Computed values

## RbNaS (space group P4/nmm)
r2SCAN+rVV10 results
net moment: 0.00 μB/atom

## triclinic CaAs2P (space group #2)
r2SCAN+rVV10 results
density: 4.16 g/cm³
energy above competing phases: 5 meV/atom
cohesive energy: 3.68 eV/atom